Relaxed structures from a DFT study of these cases:
- an O vacancy with added H near the interface of amorphous SiO2 on amorphous InGaZnO4
- an O vacancy near the interface of amorphous SiO2 on amorphous InGaZnO4

They can include metastable forms and reference structures, such as a clean host or a free molecule. Learned potentials proposed many of the starting structures, and made any amorphous part.

A periodic cell (Ga20HIn20O149Si35Zn20, charge +3), relaxed in r2SCAN:
245
Lattice="11 0 0 0 11 0 0 0 26.3236" pbc="T T T"
O 6.888 1.613 0.168
O 7.434 9.546 0.154
Si 9.133 9.745 0.163
In 4.741 5.063 0.33
O 1.118 7.68 0.378
O 9.481 0.231 0.513
Zn 8.947 1.985 0.611
Zn 0.135 5.785 0.707
Ga 6.295 10.966 0.692
H 4.503 7.651 0.782
O 2.168 10.659 0.857
O 9.149 5.908 1.006
O 2.285 2.831 1.062
O 9.732 8.759 1.321
Ga 0.498 8.644 2.13
O 8.897 3.108 2.177
In 1.904 1.114 2.274
O 0.7 4.843 2.289
O 4.296 5.261 2.343
In 8.581 7.166 2.42
O 6.152 10.894 2.476
Zn 2.538 4.135 2.694
Ga 10.468 3.583 2.94
O 2.198 8.25 2.891
O 5.938 2.877 3.075
O 0.579 10.256 3.18
O 0.344 2.023 3.314
O 10.552 7.367 3.296
Zn 4.962 9.528 3.28
O 3.474 10.825 3.277
Zn 7.76 2.422 3.539
Zn 3.429 6.907 3.527
O 3.048 2.496 3.649
Ga 5.595 4.609 3.605
O 7.124 5.705 3.78
O 7.951 8.535 3.835
In 4.919 1.278 3.953
Zn 7.397 10.36 4.023
O 4.989 7.848 4.103
Ga 2.169 9.768 4.083
Zn 0.519 5.895 4.204
O 8.524 0.828 4.417
O 2.412 5.537 4.427
O 10.169 4.428 4.607
In 10.657 0.614 4.719
Zn 6.68 7.355 5.017
In 9.765 8.303 5.039
O 5.703 10.529 5.008
O 4.873 4.668 5.329
O 1.781 0.518 5.396
Ga 2.586 2.159 5.419
O 7.256 3.088 5.534
In 8.265 4.918 5.542
O 2.696 8.952 5.649
O 4.384 1.944 5.944
O 10.761 9.824 5.879
O 0.196 6.943 6.038
O 8.523 6.929 5.973
Ga 3.19 5.017 6.098
Zn 4.76 9.147 6.103
O 10.231 1.829 6.414
O 1.89 3.597 6.366
Zn 10.879 3.656 6.436
In 8.107 1.371 6.548
Ga 1.77 7.675 6.62
Ga 5.606 3.475 6.676
O 6.138 7.915 6.929
O 8.192 10.356 7.093
O 2.952 6.428 7.213
O 9.474 4.761 7.339
In 1.956 10.536 7.286
O 6.688 4.883 7.535
Ga 9.992 6.598 7.547
O 6.2 1.747 7.64
Ga 4.527 0.947 7.725
Zn 10.028 9.876 7.737
O 4.142 10.147 7.662
O 4.079 3.994 7.849
Ga 7.489 8.827 7.85
O 2.736 1.385 8.004
O 1.526 8.654 8.186
O 9.21 8.135 8.26
Ga 2.427 3.142 8.4
Zn 5.684 6.542 8.375
Zn 10.438 1.712 8.544
O 8.551 2.237 8.512
O 0.326 0.015 8.552
Ga 7.956 4.031 8.659
O 0.582 3.311 8.774
O 0.393 6.173 8.751
In 2.293 6.971 9.387
O 4.334 7.617 9.403
Ga 6.725 1.493 9.492
O 6.847 9.219 9.534
O 4.95 0.741 9.701
Ga 10.773 4.717 9.684
In 4.733 9.596 9.811
O 6.608 3.337 9.904
Zn 4.823 4.109 9.855
O 8.941 4.974 9.917
Zn 0.891 9.696 10.089
O 3.123 3.048 10.191
O 6.279 6.131 10.375
O 3.463 5.559 10.541
O 2.812 10.152 10.742
O 7.633 0.718 10.857
O 10.263 10.396 10.879
In 3.096 1.164 11.013
In 8.326 9.661 10.965
O 1.37 8.018 11.053
Ga 7.914 5.877 11.228
O 0.526 5.019 11.331
Ga 4.766 6.721 11.302
O 9.754 2.562 11.403
Zn 2.335 4.257 11.505
O 8.939 7.343 11.658
Ga 10.549 0.947 11.886
In 7.74 2.638 11.885
O 4.773 8.527 11.945
O 1.247 1.671 11.97
O 5.671 2.512 12.287
In 0.135 6.948 12.362
Zn 10.56 3.886 12.624
O 7.59 4.655 12.563
In 2.683 8.959 12.714
O 7.592 9.505 12.891
O 4.557 5.729 13.016
O 3.566 1.126 13.064
O 2.187 6.891 13.327
O 9.892 0.096 13.444
O 2.447 4.178 13.429
Si 5.09 1.539 13.49
Ga 5.753 9.202 13.482
O 5.912 0.142 13.595
Zn 8.516 7.907 13.571
O 10.274 5.544 13.682
O 10.412 8.435 13.695
O 1.356 10.225 13.697
Si 3.101 5.643 13.841
Zn 7.878 0.199 13.938
In 5.934 4.226 13.874
In 1.879 2.053 14.032
O 8.195 2.138 14.034
O 10.833 2.716 14.127
Si 10.838 9.933 14.141
O 6.57 7.691 14.29
O 4.054 9.216 14.421
O 5.108 2.526 14.738
Si 9.454 2.605 14.987
Si 9.755 5.515 15.218
O 3.398 5.684 15.422
O 8.617 6.697 15.354
O 9.09 4.083 15.544
O 6.355 5.275 15.516
Si 6.956 6.727 15.55
O 10.435 10.088 15.72
O 1.962 1.993 16.024
Si 4.021 9.671 16
O 9.725 1.616 16.232
O 10.966 5.79 16.237
O 5.386 10.521 16.184
O 7.913 10.821 16.259
O 2.74 10.529 16.433
Si 9.516 0.064 16.616
O 4.357 3.702 16.888
Si 3.566 5.082 16.919
O 6.587 7.435 16.945
O 4.13 8.41 16.986
Si 6.523 0.167 17.104
Si 2.422 0.966 17.153
O 6.281 1.751 17.293
O 2.086 4.857 17.551
Si 0.604 5.483 17.678
Si 4.938 2.531 17.806
Si 5.187 7.47 17.763
O 4.418 6.065 17.89
O 3.762 1.428 17.969
O 9.817 10.813 18.171
O 1.277 0.759 18.293
O 0.715 6.908 18.442
O 10.65 4.493 18.546
O 6.594 10.465 18.556
Si 10.898 0.604 19.098
O 5.368 3.236 19.211
O 5.662 8.045 19.204
O 10.201 2.025 19.447
O 2.735 8.227 19.597
Si 5.987 9.546 19.723
Si 10.484 3.552 19.839
Si 1.432 7.286 19.818
O 4.545 10.083 20.279
O 0.12 10.787 20.477
Si 4.887 3.914 20.567
O 1.917 5.944 20.588
O 5.035 5.53 20.715
O 0.416 8.145 20.748
O 0.81 3.556 20.754
O 3.324 3.628 20.812
O 9.309 4.12 20.842
Si 3.464 9.016 20.818
O 6.998 9.504 20.984
Si 2.021 4.468 21.217
Si 0.697 9.607 21.4
O 2.295 9.761 21.663
O 5.76 3.308 21.774
O 4.191 7.89 21.753
Si 5.047 6.551 21.95
O 6.378 0.745 22.143
O 6.603 6.865 22.261
Si 9.12 3.855 22.416
Si 6.917 10.248 22.42
Si 6.549 2.244 22.651
O 8.108 2.648 22.71
O 2.06 4.706 22.845
O 9.026 7.791 22.906
O 10.973 9.604 22.857
O 8.422 10.352 23.044
O 10.504 3.568 23.179
O 8.475 5.188 23.212
Si 7.871 6.721 23.206
O 4.423 5.865 23.339
Si 9.524 9.252 23.445
O 5.965 9.495 23.48
Si 2.954 5.473 23.907
O 5.936 2.354 24.148
O 2.235 6.882 24.381
Si 10.888 3.672 24.752
O 7.405 6.851 24.786
O 1.26 2.892 25.041
O 2.631 9.397 25.039
O 9.674 9.175 25.061
O 10.857 5.25 25.214
In 6.077 8.5 25.177
O 3.085 1.185 25.259
O 3.139 4.57 25.282
Si 1.932 8.033 25.399
O 9.506 3.18 25.536
In 8.517 5.093 25.584
Si 6.01 2.712 25.687
Si 2.731 2.732 25.819
Si 3.167 10.72 25.941
O 6.591 4.242 25.98
O 4.759 10.254 26.204
O 4.507 2.896 26.302
O 4.798 7.198 26.302

A periodic cell (Ga20HIn20O149Si35Zn20, charge +1), relaxed in r2SCAN:
245
Lattice="11 0 0 0 11 0 0 0 26.3236" pbc="T T T"
O 4.783 10.291 0.005
Si 9.271 9.987 0.124
O 7.573 9.8 0.17
O 6.863 1.785 0.308
O 4.609 3.236 0.416
In 4.656 5.358 0.353
O 1.249 7.441 0.418
O 9.681 0.446 0.534
O 5.262 7.423 0.472
Zn 0.314 5.696 0.636
Ga 6.3 0.109 0.724
Zn 8.87 2.098 0.67
H 4.448 7.905 0.698
O 2.08 2.483 0.752
O 2.032 10.317 0.805
O 9.344 5.912 0.997
O 9.96 8.949 1.184
Ga 0.864 8.707 1.845
In 1.828 0.919 2.182
O 8.955 3.184 2.246
Zn 2.712 3.82 2.16
In 8.872 7.431 2.163
O 0.909 4.721 2.271
O 4.185 5.233 2.461
O 6.191 10.88 2.497
O 2.441 8.274 2.835
Ga 10.581 3.562 2.947
O 5.973 2.824 3.147
O 0.687 10.218 3.15
O 10.768 7.418 3.171
Zn 4.989 9.47 3.191
O 3.511 10.795 3.206
O 0.382 1.966 3.302
O 3.064 2.427 3.481
Zn 3.537 6.847 3.516
Zn 7.802 2.436 3.566
Ga 5.543 4.542 3.628
O 8.071 8.527 3.703
In 4.942 1.211 3.93
O 7.04 5.605 3.869
Zn 0.671 5.893 4.046
Zn 7.436 10.319 4.004
Ga 2.25 9.713 4.069
O 5.042 7.894 4.208
O 8.552 0.81 4.404
O 10.289 4.47 4.581
In 10.687 0.58 4.703
O 2.391 6.076 4.889
Zn 6.768 7.327 4.924
In 9.891 8.223 4.922
O 5.774 10.532 5.022
Ga 2.576 2.172 5.259
O 4.787 4.56 5.344
O 1.803 0.517 5.38
In 8.333 4.93 5.447
O 7.307 3.094 5.577
O 2.712 8.962 5.673
O 10.723 9.812 5.834
O 4.332 1.891 5.906
O 8.54 6.956 5.895
Zn 4.825 9.107 6.046
O 0.178 6.947 6.09
Ga 3.209 4.988 6.227
O 1.899 3.563 6.299
O 10.24 1.835 6.387
Zn 10.892 3.668 6.406
In 8.113 1.341 6.519
Ga 1.894 7.496 6.484
Ga 5.628 3.447 6.66
O 6.165 7.883 6.946
O 8.195 10.377 7.189
In 1.976 10.455 7.236
O 9.447 4.767 7.314
O 3.047 6.379 7.406
Ga 10.014 6.604 7.546
O 6.184 1.734 7.608
O 6.625 4.869 7.576
O 4.2 10.107 7.635
Ga 4.516 0.919 7.66
Zn 10.045 9.803 7.687
Ga 7.493 8.804 7.842
O 4.06 3.896 7.858
O 2.736 1.282 8.099
O 1.547 8.578 8.115
O 9.196 8.103 8.29
Ga 2.42 3.051 8.397
Zn 5.652 6.549 8.36
Zn 10.442 1.661 8.463
O 8.545 2.221 8.495
O 0.33 10.961 8.512
Ga 7.958 4.029 8.614
O 0.579 3.272 8.743
O 0.378 6.141 8.778
Ga 6.749 1.473 9.45
In 2.292 6.97 9.376
O 4.353 7.624 9.476
O 6.851 9.191 9.539
O 4.978 0.729 9.696
Ga 10.779 4.673 9.679
Zn 4.824 4.097 9.818
In 4.748 9.605 9.773
O 6.614 3.313 9.899
O 8.944 4.913 9.927
Zn 0.915 9.665 10.024
O 3.115 3.037 10.201
O 6.295 6.126 10.388
O 3.488 5.55 10.546
O 2.824 10.129 10.746
O 7.652 0.712 10.845
In 8.347 9.644 10.911
O 10.292 10.354 10.878
In 3.125 1.14 10.972
O 1.377 8.011 11.06
Ga 7.929 5.866 11.21
O 0.536 4.989 11.329
Ga 4.779 6.734 11.291
O 9.772 2.533 11.407
Zn 2.361 4.271 11.5
O 8.962 7.326 11.651
In 7.745 2.663 11.822
Ga 10.566 0.912 11.86
O 1.265 1.622 11.956
O 4.773 8.523 11.994
O 5.702 2.522 12.313
In 0.14 6.936 12.348
Zn 10.565 3.864 12.613
O 7.609 4.656 12.565
In 2.695 8.956 12.719
O 7.59 9.498 12.839
O 3.599 1.125 13.039
O 4.575 5.739 13.037
O 9.919 0.08 13.442
O 2.464 4.184 13.428
O 2.194 6.888 13.353
Si 5.108 1.548 13.504
Zn 8.519 7.913 13.549
Ga 5.76 9.21 13.495
O 5.931 0.147 13.616
O 10.249 5.529 13.646
O 10.412 8.417 13.711
O 1.367 10.19 13.749
Zn 7.905 0.216 13.79
In 5.955 4.233 13.874
Si 3.121 5.643 13.856
In 1.901 2.056 13.976
O 8.214 2.129 14.007
O 10.853 2.709 14.129
Si 10.839 9.913 14.168
O 6.618 7.737 14.337
O 4.076 9.226 14.47
O 5.111 2.54 14.753
Si 9.464 2.584 14.97
Si 9.76 5.492 15.188
O 3.424 5.671 15.443
O 8.642 6.681 15.376
O 9.092 4.064 15.527
O 6.358 5.301 15.517
Si 6.987 6.741 15.578
O 10.394 10.07 15.74
O 2.097 2.05 15.952
Si 4.048 9.712 16.038
O 9.727 1.598 16.218
O 0.017 5.744 16.153
O 5.379 10.615 16.213
O 7.904 10.812 16.415
O 2.737 10.543 16.459
Si 9.51 0.061 16.664
O 4.383 3.739 16.994
Si 3.591 5.122 16.963
O 6.634 7.44 16.985
Si 2.458 1.021 17.108
O 4.203 8.481 17.061
Si 6.504 0.205 17.188
O 6.301 1.799 17.386
O 2.101 4.956 17.591
Si 0.608 5.569 17.634
Si 5.245 7.505 17.818
Si 4.94 2.545 17.898
O 4.455 6.11 17.918
O 3.776 1.425 17.981
O 1.255 0.946 18.185
O 9.883 10.864 18.218
O 0.657 7.061 18.268
O 10.643 4.637 18.544
O 6.456 10.508 18.645
Si 10.93 0.786 19.064
O 10.145 2.174 19.343
O 5.726 8.043 19.273
O 5.283 3.159 19.366
O 2.675 8.138 19.631
Si 1.196 7.474 19.718
Si 10.409 3.682 19.823
Si 5.937 9.557 19.83
O 0.208 8.537 20.427
O 4.468 9.944 20.417
O 0.325 0.141 20.489
O 3.135 4.238 20.521
Si 4.707 3.935 20.637
O 9.175 4.242 20.745
O 1.283 6.166 20.654
O 0.697 3.64 20.796
O 5.386 5.397 20.864
Si 3.4 8.84 20.907
O 6.947 9.659 21.082
Si 1.778 4.746 21.202
Si 0.669 9.811 21.322
O 2.239 9.633 21.714
O 4.069 7.637 21.795
O 4.941 3.051 21.969
Si 5.071 6.404 22.084
Si 8.85 4.017 22.307
O 6.21 0.853 22.365
O 7.533 3.127 22.477
O 6.511 6.997 22.494
Si 6.848 10.388 22.536
O 10.886 9.85 22.721
Si 6.136 2.384 22.809
O 1.93 4.938 22.813
O 8.957 8.042 22.86
O 10.143 3.418 23.06
O 8.372 10.596 23.068
O 8.551 5.42 23.157
O 4.453 5.511 23.334
Si 7.897 6.918 23.275
Si 9.495 9.489 23.402
O 5.984 9.541 23.591
Si 3.038 4.979 23.971
O 5.813 2.532 24.384
Si 10.556 3.415 24.632
O 3.012 3.517 24.681
O 0.72 2.321 24.855
O 7.58 7.032 24.884
O 9.718 9.44 24.994
O 2.916 0.803 25.177
O 10.873 4.909 25.217
Si 1.897 7.585 25.187
O 2.998 8.876 25.228
O 2.89 6.074 25.256
In 6.168 8.621 25.328
O 9.123 3.128 25.39
Si 2.239 2.28 25.456
In 8.541 5.184 25.608
Si 5.972 2.974 25.926
Si 3.148 10.359 25.942
O 6.618 4.499 26.034

A periodic cell (Ga20HIn20O149Si35Zn20, net moment 1 μB), relaxed in r2SCAN:
245
Lattice="11 0 0 0 11 0 0 0 26.3236" pbc="T T T"
O 6.564 4.662 0.05
O 4.805 10.431 0.017
Si 9.414 10.108 0.128
O 7.722 10.132 0.194
O 9.993 0.549 0.408
O 6.914 1.919 0.392
O 4.585 3.126 0.44
O 1.394 7.437 0.548
Zn 8.986 2.09 0.63
O 2.023 2.528 0.741
Zn 0.289 5.765 0.674
In 4.963 6.217 0.699
Ga 6.3 0.24 0.778
O 2.125 10.417 0.841
O 9.4 6.013 1.12
O 6.482 7.667 1.083
O 9.969 9.016 1.209
In 8.508 7.594 1.995
Ga 0.835 8.67 1.998
In 1.854 0.985 2.211
O 9.007 3.216 2.177
Zn 2.758 3.945 2.201
O 0.944 4.755 2.264
O 4.252 5.336 2.528
O 6.079 10.825 2.514
O 2.641 8.418 2.824
Zn 4.687 9.377 2.756
Ga 10.611 3.596 2.943
O 5.973 2.849 3.114
O 10.861 7.462 3.15
O 0.711 10.24 3.164
O 0.402 2.002 3.341
O 3.515 10.901 3.306
O 3.082 2.509 3.461
Zn 7.822 2.482 3.502
Ga 5.556 4.549 3.675
Zn 3.613 6.952 3.706
O 8.095 8.571 3.762
O 7.008 5.664 3.911
In 5.008 1.225 4.005
Zn 7.375 10.32 3.951
Zn 0.675 5.921 4.056
Ga 2.252 9.825 4.148
O 5.087 8.156 4.237
O 8.55 0.834 4.28
O 10.291 4.499 4.568
In 10.639 0.597 4.705
O 2.4 6.091 4.9
Zn 6.782 7.394 4.94
In 9.905 8.211 4.861
Ga 2.543 2.209 5.216
O 6.061 10.861 5.287
O 1.768 0.547 5.393
O 4.761 4.583 5.371
In 8.329 4.945 5.44
O 7.267 3.121 5.551
O 2.678 8.992 5.702
O 10.662 9.823 5.824
O 4.266 1.923 5.919
O 8.578 6.96 5.925
Zn 4.958 9.286 5.971
O 0.19 6.966 6.094
O 1.857 3.571 6.293
Ga 3.172 4.987 6.26
In 7.946 1.26 6.408
O 10.126 1.842 6.357
Zn 10.851 3.647 6.392
Ga 1.883 7.534 6.524
Ga 5.609 3.489 6.681
O 6.182 7.929 6.931
O 9.43 4.761 7.322
In 1.98 10.482 7.257
O 3.028 6.396 7.422
O 8.188 10.453 7.392
Ga 9.991 6.615 7.522
O 6.133 1.818 7.619
O 6.599 4.895 7.606
O 4.219 10.136 7.595
Ga 4.507 0.953 7.66
Zn 10.046 9.814 7.687
O 4.011 3.919 7.874
Ga 7.509 8.808 7.866
O 2.741 1.276 8.168
O 1.556 8.604 8.166
Zn 5.644 6.582 8.344
O 9.208 8.113 8.321
Zn 10.363 1.649 8.395
Ga 2.392 3.046 8.425
O 8.484 2.208 8.469
O 0.327 10.989 8.503
Ga 7.949 4.024 8.603
O 0.551 3.249 8.744
O 0.361 6.146 8.778
Ga 6.795 1.47 9.428
In 2.286 6.95 9.393
O 4.35 7.619 9.484
O 6.834 9.113 9.571
O 5.017 0.715 9.697
Ga 10.77 4.667 9.664
In 4.751 9.604 9.739
Zn 4.828 4.106 9.817
O 6.613 3.308 9.921
O 8.936 4.88 9.942
Zn 0.934 9.645 10
O 3.124 3.037 10.223
O 6.289 6.108 10.406
O 3.485 5.551 10.574
O 2.842 10.117 10.745
O 7.67 0.701 10.859
In 8.363 9.621 10.871
O 10.313 10.32 10.867
In 3.149 1.129 10.965
O 1.394 7.996 11.082
Ga 7.926 5.849 11.212
O 0.542 4.967 11.321
Ga 4.784 6.729 11.301
O 9.781 2.514 11.412
Zn 2.369 4.26 11.522
O 8.975 7.296 11.65
Ga 10.587 0.892 11.821
In 7.751 2.676 11.8
O 1.282 1.602 11.962
O 4.769 8.498 12.03
O 5.725 2.51 12.349
In 0.143 6.903 12.335
Zn 10.589 3.827 12.61
O 7.614 4.652 12.585
In 2.705 8.929 12.718
O 7.583 9.475 12.802
O 3.616 1.111 13.05
O 4.584 5.722 13.063
O 9.939 0.063 13.41
O 2.198 6.865 13.386
Si 5.121 1.535 13.531
O 2.471 4.167 13.456
Zn 8.523 7.902 13.529
Ga 5.771 9.195 13.508
O 5.943 0.131 13.646
O 10.252 5.492 13.637
Zn 7.922 0.22 13.661
O 10.417 8.391 13.682
O 1.382 10.162 13.755
In 5.966 4.22 13.889
Si 3.133 5.626 13.881
In 1.917 2.029 13.985
O 8.232 2.11 14.005
O 10.875 2.684 14.145
Si 10.845 9.886 14.133
O 6.665 7.754 14.386
O 4.098 9.204 14.506
O 5.111 2.529 14.781
Si 9.481 2.546 14.973
Si 9.781 5.455 15.181
O 8.676 6.646 15.403
O 9.12 4.027 15.545
O 6.373 5.3 15.532
O 3.453 5.651 15.47
Si 7.025 6.73 15.607
O 10.377 10.018 15.697
O 2.12 2.02 15.97
O 0.067 5.712 16.116
Si 4.077 9.693 16.067
O 9.733 1.542 16.214
O 5.39 10.616 16.255
O 2.763 10.516 16.496
O 7.908 10.759 16.478
Si 9.514 10.998 16.644
Si 3.631 5.123 16.993
O 6.683 7.415 17.03
Si 2.491 1.001 17.13
O 4.423 3.74 17.055
O 4.252 8.475 17.106
Si 6.521 0.19 17.23
O 6.336 1.789 17.407
O 2.135 4.966 17.616
Si 0.616 5.511 17.607
Si 4.981 2.531 17.935
Si 5.295 7.5 17.862
O 3.806 1.421 18.007
O 4.493 6.11 17.956
O 1.298 0.912 18.22
O 9.95 10.736 18.172
O 0.576 6.974 18.31
O 10.652 4.504 18.436
O 6.448 10.526 18.707
Si 10.943 0.685 19.034
O 10.097 2.045 19.264
O 5.768 8.053 19.323
O 5.357 3.111 19.416
O 2.615 8.063 19.634
Si 10.389 3.555 19.71
Si 1.154 7.364 19.75
Si 5.897 9.581 19.883
O 3.144 4.093 20.436
O 4.381 9.919 20.368
O 0.29 0.032 20.466
O 0.177 8.406 20.509
O 9.165 4.13 20.615
O 1.296 6.03 20.648
O 0.689 3.484 20.665
Si 4.718 3.875 20.667
O 5.326 5.363 20.924
Si 3.35 8.795 20.886
Si 1.771 4.568 21.108
O 6.809 9.764 21.201
Si 0.635 9.729 21.336
O 2.206 9.581 21.715
O 4.03 7.621 21.793
O 4.933 3.019 22.027
Si 5.018 6.391 22.132
Si 8.828 4.008 22.186
O 7.542 3.068 22.391
O 6.442 6.999 22.545
O 6.123 0.856 22.747
O 1.913 4.634 22.721
O 10.881 9.818 22.745
Si 6.828 10.406 22.7
O 8.891 8.09 22.825
Si 6.149 2.446 22.916
O 8.534 5.457 22.863
O 10.114 3.471 23.001
O 8.397 10.655 23.068
Si 7.893 6.891 23.206
O 4.356 5.52 23.377
Si 9.47 9.501 23.408
O 6.134 9.446 23.782
Si 2.901 5.011 23.917
O 5.921 2.883 24.465
Si 10.463 3.503 24.583
O 0.626 2.392 24.8
O 2.35 6.295 24.76
O 7.695 6.919 24.833
O 2.935 3.648 24.863
O 9.688 9.417 25.002
O 2.848 0.86 25.127
O 10.786 4.965 25.23
O 9.026 3.191 25.339
O 3.021 8.925 25.278
Si 2.096 2.295 25.459
In 6.511 8.626 25.556
In 8.527 5.224 25.813
Si 2.685 7.434 25.868
Si 3.188 10.452 25.957
Si 6.055 3.142 26.052
H 3.952 3.429 26.076

A periodic cell (Ga20HIn20O149Si35Zn20, charge +3), relaxed in r2SCAN:
245
Lattice="11 0 0 0 11 0 0 0 26.3236" pbc="T T T"
Si 8.946 9.808 0.128
O 4.919 10.22 0.123
O 8.232 0.281 0.296
O 6.253 1.998 0.31
In 4.558 5.333 0.331
O 1.093 7.604 0.301
O 5.242 7.277 0.513
O 7.629 8.87 0.489
Zn 8.618 2.143 0.585
Ga 6.346 0.25 0.803
Zn 0.112 5.831 0.758
O 9.123 6.015 0.936
O 2.09 10.353 0.941
O 2.403 2.485 1.143
O 10.02 9.358 1.246
H 5.39 7.518 1.454
Ga 0.813 8.831 1.865
In 8.706 7.651 2.017
O 8.804 3.062 2.216
O 0.688 4.693 2.233
O 4.203 5.044 2.333
In 1.893 0.945 2.432
O 6.257 10.955 2.561
Zn 2.494 3.998 2.762
Ga 10.416 3.505 2.944
O 2.298 8.216 2.863
O 10.639 7.455 3.013
O 5.901 2.769 3.16
Zn 5.036 9.481 3.153
O 0.247 1.92 3.284
O 0.715 10.237 3.253
O 3.531 10.751 3.268
Zn 3.502 6.825 3.386
O 5.216 7.667 3.471
Zn 7.723 2.366 3.643
Ga 5.527 4.495 3.639
O 2.984 2.398 3.762
O 8.035 8.536 3.755
O 7.01 5.541 3.927
In 4.912 1.183 4.034
Zn 0.488 5.911 4.006
Ga 2.274 9.644 4.127
Zn 7.427 10.318 4.137
O 2.385 5.548 4.345
O 8.555 0.793 4.485
O 10.169 4.415 4.572
In 10.689 0.544 4.779
Zn 6.692 7.317 4.815
In 9.864 8.213 4.861
O 5.672 10.353 4.991
O 4.769 4.533 5.355
O 1.835 0.417 5.459
In 8.239 4.898 5.536
Ga 2.607 2.077 5.558
O 7.256 3.023 5.61
O 2.87 8.799 5.628
O 10.783 9.718 5.85
O 0.261 6.881 5.928
O 8.609 6.923 5.912
O 4.414 1.85 6.013
Ga 3.101 4.995 5.996
Zn 4.806 9.144 6.237
O 10.294 1.794 6.447
O 1.892 3.573 6.397
Zn 10.875 3.646 6.382
In 8.148 1.34 6.61
Ga 1.817 7.6 6.576
Ga 5.593 3.436 6.72
O 6.165 7.84 6.825
O 8.203 10.301 7.056
O 2.975 6.335 7.204
O 9.476 4.727 7.314
Ga 9.997 6.579 7.441
In 1.966 10.489 7.354
O 6.686 4.858 7.542
O 6.226 1.669 7.699
Zn 10.04 9.785 7.688
O 4.125 10.141 7.739
Ga 4.518 0.946 7.82
Ga 7.508 8.754 7.793
O 2.707 1.383 8.011
O 4.143 3.881 7.966
O 1.535 8.588 8.124
Zn 5.645 6.485 8.327
O 9.211 8.071 8.257
O 8.593 2.217 8.538
Ga 2.444 3.144 8.465
Zn 10.489 1.689 8.562
O 0.3 10.941 8.568
Ga 7.968 4.003 8.657
O 0.399 6.151 8.675
O 0.603 3.293 8.831
In 2.281 6.948 9.371
O 4.336 7.592 9.364
Ga 6.732 1.458 9.526
O 6.851 9.191 9.478
Ga 10.767 4.735 9.655
O 4.937 0.723 9.769
In 4.746 9.562 9.846
O 6.644 3.305 9.932
Zn 4.843 4.062 9.904
O 8.938 4.968 9.906
Zn 0.862 9.692 10.132
O 3.121 3.026 10.262
O 6.258 6.086 10.375
O 3.433 5.556 10.548
O 2.801 10.13 10.761
O 7.631 0.685 10.888
In 8.318 9.626 10.937
O 10.247 10.388 10.92
O 1.348 8.002 11.028
In 3.089 1.14 11.065
Ga 7.904 5.863 11.212
O 0.495 5.035 11.321
Ga 4.755 6.692 11.294
O 9.744 2.555 11.423
Zn 2.298 4.262 11.514
O 8.928 7.333 11.649
Ga 10.53 0.945 11.915
In 7.733 2.634 11.89
O 4.777 8.508 11.927
O 1.235 1.646 11.998
O 5.662 2.518 12.3
In 0.122 6.951 12.362
Zn 10.522 3.909 12.622
O 7.609 4.657 12.572
In 2.678 8.949 12.713
O 7.587 9.501 12.871
O 4.555 5.718 13.018
O 3.561 1.134 13.11
O 2.188 6.895 13.31
O 2.432 4.187 13.438
O 9.888 0.098 13.48
Si 5.093 1.541 13.508
Ga 5.76 9.199 13.464
O 5.914 0.141 13.593
Zn 8.506 7.902 13.558
O 10.309 5.556 13.724
O 10.395 8.431 13.702
O 1.348 10.197 13.704
Si 3.097 5.647 13.837
Zn 7.879 0.198 13.928
In 5.948 4.226 13.881
In 1.862 2.079 14.042
O 8.187 2.145 14.043
O 10.819 2.736 14.12
Si 10.833 9.923 14.159
O 6.567 7.678 14.265
O 4.066 9.23 14.403
O 5.139 2.522 14.758
Si 9.448 2.617 14.989
Si 9.759 5.527 15.25
O 3.377 5.713 15.419
O 8.614 6.704 15.358
O 6.349 5.282 15.523
Si 6.954 6.733 15.539
O 9.087 4.093 15.556
O 10.439 10.083 15.741
O 1.93 2.02 16.034
Si 4.022 9.693 15.981
O 9.74 1.63 16.23
O 5.389 10.532 16.2
O 7.915 10.852 16.239
O 10.932 5.804 16.317
O 2.742 10.56 16.396
Si 9.518 0.08 16.614
O 4.344 3.722 16.857
Si 3.561 5.106 16.911
O 6.575 7.468 16.916
O 4.103 8.422 16.957
Si 6.533 0.196 17.098
Si 2.411 0.98 17.141
O 6.271 1.776 17.3
O 2.092 4.876 17.568
Si 0.6 5.464 17.737
Si 5.175 7.498 17.732
Si 4.919 2.556 17.787
O 4.422 6.087 17.872
O 3.748 1.452 17.952
O 9.797 10.846 18.175
O 1.279 0.74 18.285
O 10.687 4.435 18.6
O 0.695 6.846 18.574
O 6.66 10.499 18.55
Si 10.909 0.585 19.106
O 5.309 3.283 19.191
O 5.651 8.097 19.16
O 10.265 2.007 19.539
O 2.711 8.236 19.593
Si 5.958 9.603 19.68
Si 10.544 3.532 19.92
Si 1.45 7.268 19.913
O 4.489 10.194 20.095
O 0.126 10.728 20.451
Si 4.923 3.986 20.561
O 5.043 5.608 20.645
O 2.006 5.974 20.738
Si 3.469 9.118 20.728
O 0.869 3.588 20.845
O 9.36 4.096 20.914
O 0.453 8.123 20.86
O 3.398 3.659 20.968
O 6.856 9.507 21.016
Si 2.079 4.479 21.351
Si 0.732 9.617 21.434
O 4.338 8.078 21.632
O 2.332 9.834 21.632
O 5.917 3.412 21.693
Si 5.105 6.688 21.83
O 6.357 0.783 22.113
O 6.673 6.874 22.175
Si 6.931 10.298 22.423
Si 9.15 3.865 22.487
Si 6.564 2.285 22.607
O 8.117 2.679 22.815
O 8.505 10.475 22.784
O 0.015 9.698 22.884
O 2.118 4.729 22.997
O 9.037 7.886 22.965
O 8.546 5.245 23.236
O 4.341 6.123 23.199
Si 7.895 6.78 23.186
O 10.523 3.53 23.266
Si 9.526 9.392 23.378
Si 2.807 5.993 23.693
O 6.2 9.57 23.672
O 1.812 7.297 23.807
O 5.846 2.352 24.058
O 7.348 6.859 24.73
Si 10.896 3.69 24.833
O 9.534 9.531 24.996
O 1.253 2.815 25.142
O 0.005 5.229 25.266
O 3.062 8.957 25.338
O 3.099 0.843 25.427
O 3.01 6.12 25.415
Si 2.117 7.637 25.384
In 6.104 8.515 25.369
Si 5.627 2.936 25.498
O 9.458 3.262 25.609
In 8.363 5.153 25.594
O 3.989 3.315 25.651
O 6.278 4.422 25.794
Si 2.611 2.335 25.887
Si 3.269 10.373 26.15
